crystal, system, method, remark, transition level above valence band of amorphous InGaZnO4 (+1/-1) [eV]
V_O + N near the interface of a-SiO2 on a-InGaZnO4, at a depth of 3.3 Å in amorphous InGaZnO4 from interface 1, DFT-r2SCAN, one site in one model; the glass itself may hold the carrier; includes a wider rearrangement of the stack; its depth differs with its charge; the same calculation in HSE06 missed its lab check, 1.22